Simulation summary

Br at the Te position (site 1 of 2) in Hf4 Se8 Sn1 Te2 (space group P3m1, trigonal) (sublattice concentration 1/6) was studied in HSE06+D3(BJ), where its ΔE_sub equals -0.78 eV.